| Formula | Space group | System | Method | Remark | Result |
|---|---|---|---|---|---|
| Y₅In | P4/mmm, #123 | - | DFT (r2SCAN) | - | average DOS within approximately ±0.4 eV of the Fermi level 1.301 states/eV per atom; ω_max(Γ) of the simulation cell 160.0 cm⁻¹ |
| SrCaPb₂TeS₃ | Pm, #6 | - | LC-ωPBE | - | computed bandgap 6.45 eV |
| Ag₂PdSn | Amm2, #38 | - | optB86b-vdW | doubtful: it includes the strain energy of another functional's geometry | formation energy per atom -0.03 eV per atom |
| TiRh3 | Pm-3m | +3% uniaxial strain along [111], other dimensions held | DFT (r2SCAN) | - | mean nearest-neighbor separation 2.701 Å; shortest center-to-vertex distance in the Ti coordination polyhedron 2.701 Å; longest Ti bond length in the first coordination shell 2.756 Å |
| Sr2ScTaO6 | I4/m | - | DFT (PBEsol) | - | formation energy per atom -3.29 eV per atom |
| Pt₂GeO₆ | C2/m, #12 | - | DFT (r2SCAN) | doubtful: it includes the strain energy of another functional's geometry | formation energy per atom -0.95 eV per atom |
| Pb₄CdSTe₄ | R3m, #160 | - | DFT (PBEsol) | - | θ_D from elastic constants 170.3 K |
| dititanium nitride (Ti₂N) | P-3m1, #164 | at the lattice parameters of Hf₂N | TM | - | average DOS within approximately ±0.2 eV of the Fermi level 0.980 states/eV per atom; average Fermi velocity 1.977 10⁵ m/s |
| aluminum nitride (AlN) | F-43m, #216 | uniaxial [001] strain of +4.5% | DFT (r2SCAN) | - | ΔE vs. the undeformed cell 13.76 meV/atom; σ_uniaxial (tensile > 0) 10.28 GPa |
| CsBaCO3F | P-6m2 | - | DFT (PBEsol) | - | average electron effective mass 0.52 m_0 |
| Al₄SiGe₃P₄ | Cm, #8 | +2% biaxial strain parallel to (001), zero out-of-plane strain | DFT (r2SCAN) | - | ΔE vs. the undeformed cell 10.66 meV/atom; average in-plane stress (σ_xx + σ_yy)/2 (tensile > 0) 3.859 GPa |
| Zr₂NbTiSi₄ | Pm, #6 | - | hybrid DFT (HSE06) | doubtful: it includes the strain energy of another functional's geometry | formation energy per atom -0.87 eV per atom |